r2SCAN predicts that V5SiB2 (I4/mcm) has an unscreened intraband plasma energy of 3.04 eV, a smallest principal Drude plasma energy ħω_p of 2.93 eV, a lowest plasmon energy of 22.36 eV, a solar absorptivity of the opaque material of 44 %, a luminous transmittance of a 10 nm thick film of 22 % and a hyperbolic window width of 0.00 eV.
r²SCAN+rVV10 gives C18H30Ag6N4O18S2 (P-1, No. 2) an occupation n_2p per N atom of 4.0, a N 2p-band center vs. VBM (occupied states) of -6.09 eV, an occupation n_1s per H atom of 0.5, a H 1s-band center vs. VBM (occupied states) of -6.81 eV, an occupation n_3p per S atom of 1.3 and a S 3p-band center vs. VBM (occupied states) of -7.50 eV.